Simulation summary

GaHgLiF₆ (space group No. 163) by r2SCAN+rVV10 → incompressibility 79 GPa
RbBe2ScAl6V2O18 (space group R-3m) by r2SCAN meta-GGA → incompressibility 66 GPa
V₂BiYO₈ (space group No. 119) by r2SCAN meta-GGA → incompressibility 131 GPa
InMn₂AgTe₄ (space group No. 121) by r2SCAN+rVV10 → incompressibility 43 GPa
CaSrS₂ (space group No. 123) by r2SCAN+rVV10 → incompressibility 58 GPa
Mn₃Ge₂O₂₅P₆ (space group No. 148) by r2SCAN+U → incompressibility 65 GPa
NiCoNd₂Si₂ (space group No. 115) by r2SCAN+rVV10 → incompressibility 81 GPa
ThSi₂N₂ (space group No. 164) by r2SCAN+D4 → incompressibility 150 GPa